{"compound": "cubic RbAgF3", "space_group": "Pm-3m", "system": "initialized in Pm-3m symmetry", "method": "PBE+D3(BJ)", "density of states within about 0.4 eV of the Fermi level [states/eV per atom]": 0.259}
{"compound": "trigonal In2Al4N3Sb3", "space_group": "P3m1", "method": "optB88-vdW", "density of states within about 0.4 eV of the Fermi level [states/eV per atom]": 0.269}
{"compound": "monoclinic ordered Ta0.5Nb0.5Mo2P3", "space_group": "Cm", "system": "-1.5% equibiaxial strain in (100)", "method": "PBE", "remark": "doubtful: the average over energy may be far from the value at the Fermi level itself, and can even change the other way", "density of states within about 0.4 eV of the Fermi level [states/eV per atom]": 0.437}
{"compound": "trigonal MgCuZn4O6", "space_group": "P3m1", "system": "P = 8 GPa", "method": "PBE+D3(BJ)", "remark": "doubtful: the run may have ended in a false, metastable or unconverged electronic or spin state", "density of states within about 0.4 eV of the Fermi level [states/eV per atom]": 0.247, "largest spin moment on one atom [μB]": 0.002}
{"compound": "trigonal Ti8Mo4CN3", "space_group": "P-3m1", "system": "P = 12 GPa", "method": "revPBE", "density of states within about 0.4 eV of the Fermi level [states/eV per atom]": 0.835}
{"compound": "tetragonal Cr2CN", "space_group": "P4/mmm", "method": "PBE", "density of states within about 0.4 eV of the Fermi level [states/eV per atom]": 0.769, "shear modulus (Hill average) [GPa]": 144.8, "Young's modulus (Hill average) [GPa]": 364.4, "largest spin moment on one atom [μB]": 1.832}
{"compound": "TaWMo2Se8", "space_group": "Pmm2", "system": "+1% biaxial strain in the (010) plane", "method": "GFN1-xTB (tight binding)", "density of states within about 0.4 eV of the Fermi level [states/eV per atom]": 0.303, "energy relative to the unstrained cell [meV/atom]": 2.064, "mean in-plane stress, positive in tension [GPa]": 1.687}
{"compound": "TiMo2WTe8", "space_group": "Pmm2", "system": "-1.5% biaxial strain in the (010) plane", "method": "r²SCAN+rVV10", "density of states within about 0.4 eV of the Fermi level [states/eV per atom]": 0.369}